Computed values

We ran DFT (r2SCAN) on Al_Sb (q = 0) (site 1 of 3) in In2Al3Sb5 in I-4m2, tetragonal (30 atoms/cell) and found that its average outward displacement of the defect's nearest neighbors is -0.077 Å and its largest atomic shift in the host crystal is 0.096 Å.
We ran DFT-PBEsol on V_Sc (q = 0) in Sc3Zr5N8 in R-3m, rhombohedral (32 atoms/cell) and found that its density of states within about 0.4 eV of the Fermi energy is 0.216 states/eV per atom.
When Mg2CdO3 in C2/c, monoclinic is calculated with DFT-PBEsol, the formation enthalpy is -2.17 eV per atom.
When a 2D slab of MnRuSe2 in P-4m2, tetragonal (1-layer slab) is calculated with rVV10, the energy of cleavage is 0.48 J m-2.
We ran OFR2 on CaBi2O4(001) in C2/m, monoclinic (18.3 Å thin film) and found that its conduction band minimum below the vacuum level is 3.48 eV.
We ran AM05 on BaWO4 in C2/c, monoclinic and found that its calculated widest DOS gap near the Fermi level EF is 4.849 eV and its calculated E_LUMO − E_HOMO is 4.849 eV.
When MgNi3(0001) in P6_3/mmc, hexagonal (4.1 Å thin film) is calculated with DFT-PBEsol, the surface energy is 1.69 J m-2.
We ran HISS+SOC on YS2(010) in C2/m, monoclinic (6.4 Å thin film) and found that its ionization potential (IP) is 5.51 eV.
When NiRu2Si2 in Pmma is calculated with DFT-PBEsol, the formation enthalpy is -0.35 eV per atom.
When Li_Ga (site 2 of 3) in Ba2PtPd3Ga4 in C222, orthorhombic (1-in-12 replacement) is calculated with DFT (r2SCAN), the density of states within about 0.4 eV of the Fermi energy is 0.491 states/eV per atom.
When Sc4Sn2N in I4/mmm, tetragonal is calculated with DFT-PBEsol, the volume is 19.9 Å^3/atom.
We ran DFT (r2SCAN) on Rh substituting for Ni in NiTa2O6 in P42/mnm (1 in 4) (remark: doubtful: the moment doesn't fit the electron count, so bands are partly filled on this k-mesh) and found that its cell spin magnetic moment is 6.107 μ_B and its highest spin magnetic moment among all atomic sites is 1.668 μ_B.
We ran PET-MAD-S 1.6 (machine-learned potential) on S_Se (q = 0) (site 8 of 9) in Ti2Sn3SSe9 in P1, triclinic (30-atom cell, μi = μi(pure element)) (remark: doubtful: it includes the strain energy of another functional's geometry) and found that its defect formation energy is -0.24 eV.
We ran HSE06+D3(BJ) on Sb_Mo in MoVS2Se2 in P-6m2, hexagonal (1-in-4 replacement) (remark: doubtful) and found that its cell spin magnetic moment is 6.687 μ_B.
We ran GAM on CsInBr3(10-10) in R-3, rhombohedral (9.4 Å thin film) and found that its calculated Eg^dir is 1.315 eV.
We ran DFT (LDA) on the (110) surface of Rb2IrO2F4 in C2/m (10.3 Å film) and found that its density of states within about 0.2 eV of the Fermi energy is 0.574 states/eV per atom, its spin polarization near EF is 97.19 % and its highest spin magnetic moment among all atomic sites is 0.395 μ_B.
When Mo2Sb3 in C2/m, monoclinic is calculated with DFT-PBEsol, the volume is 20.6 Å^3/atom.
We ran MVS on YAuIn(10-10) in P-62m, hexagonal (6.6 Å thin film) and found that its calculated bandgap energy is 0.00 eV.
When LiAuC2 in P-6m2, hexagonal is calculated with DFT-PBEsol (remark: doubtful), the lattice constant a is 3.754 Å, the lattice parameter c is 5.182 Å and the mean bond length at the Li site for 6-fold coordination is 2.255 Å.
We ran DFT (r2SCAN) on Fr2NaInF6 in Fm-3m, cubic and found that its volume is 18.3 Å^3/atom.
We ran PBEsol+U on PuOCl in P4/nmm, tetragonal and found that its total magnetic moment per atom is 1.67 μB per atom.
When Ca3CuIn3Si2(10-10) in P-62m, hexagonal (18.7 Å thin film) is calculated with HSE03, the calculated bandgap energy is 0.00 eV.
We ran HLE16 on H_i (q = 0) in Bi2WO6 in P4_2/mnm, tetragonal (36 atoms/cell) and found that its cell spin magnetic moment is 1 μ_B.
We ran rVV10 on V_Hf (q = 0) (next to 6 Se) in Hf2Se3Te in Cm, monoclinic (36 atoms/cell) and found that its density of states within about 0.4 eV of the Fermi energy is 0.349 states/eV per atom.
When a sheet of HfTa2Se6 in C2/m (2 layers) is calculated with optB88-vdW, the density of states within about 0.2 eV of the Fermi energy is 0.514 states/eV per atom.
When Sn2GeSiO8 in P2/m is calculated with DFT (r2SCAN), the static εr is 13.1.
We ran hybrid DFT (HSE06) on ScNi2Al2 in P4/nmm, tetragonal and found that its density of states within about 0.2 eV of the Fermi energy is 0.417 states/eV per atom.
When a neutral Cu interstitial in Cd3HgZn2Te6 in P3m1 (36-atom cell, from the pure elements) is calculated with PET-OMat-S (machine-learned potential), the defect formation energy is 1.21 eV.
We ran DFT (r2SCAN) on Ta5Mo3 in P4/mmm, tetragonal and found that its lattice constant a is 3.233 Å and its lattice parameter c is 13.00 Å.
When Rh6NiAl5 in Cmmm, orthorhombic is calculated with hybrid DFT (HSE06), the calculated bandgap energy is 0.00 eV.
We ran hybrid DFT (HSE06) on a (010)-oriented film of Li2TlCl3 (approximately 8 Å thick, indexed in the ordered unit cell, with Cs on the outermost Tl sites) and found that its conduction band minimum below the vacuum level is 1.21 eV.
We ran DFT (r2SCAN) on V_Te (q = 0) (site 4 of 4) in Cd5STe4 in Cm, monoclinic (30-atom cell, μi = μi(pure element)) and found that its defect formation energy is 2.88 eV.